Calculated properties

Within a mean-field microkinetic model on optB88-vdW//rev-vdW-DF2 (worse than guessing on published processes), thermal ALD of TiSi₂ films on a (021)-oriented, Si-terminated C49-TiSi₂ substrate (axes a < c < b) by successive exposures to TiBr₄ and SiH₃CH₃ (doses: 10 Pa for 2 s then 100 Pa for 10 s, with 5 s purges) (remark: this model missed its lab check; saturation is unsure, as dense layers rebuild the surface; no growth of TiSi2, with solid SiC favoured; that may be false, as this functional puts deposition too far uphill) is found to have a net per-cycle Si growth at 100 °C of 0.00 atoms/nm², a net per-cycle Ti growth at 100 °C of 0.00 atoms/nm², a net per-cycle Si growth at 200 °C of 0.00 atoms/nm² and a net per-cycle Ti growth at 200 °C of 0.00 atoms/nm².